ZnZrO3 (R-3); HSE06; calculated band gap 5.67 eV
NaNb8In (P4/nmm); r2SCAN+rVV10; calculated band gap 0.00 eV
HgBe3I6 (R-3); HSE06; calculated band gap 3.41 eV
alpha-Mg2C3; HSE06; calculated band gap 2.42 eV
RaHfS3 (P63/mmc); r2SCAN+rVV10; calculated band gap 0.50 eV
Mg2ZnSeS2 (Cmc21); HSE06; calculated band gap 3.78 eV
PdF2-type MgF2; HSE06; calculated band gap 9.39 eV; vs experimental value: MgF2 (P42/mnm): band gap 12.0 eV
Ba2Si2P (Fmmm); HSE06; calculated band gap 0.00 eV
trirutile Ta2VO6; HSE06; calculated band gap 1.44 eV
Be4Sb2Te3 (P-4m2); r2SCAN; calculated band gap 1.46 eV
CdZnIn4Se4S4 (F-43m); HSE06; calculated band gap 1.72 eV
RbAuO2 (Cmcm); evGW0; calculated band gap 4.50 eV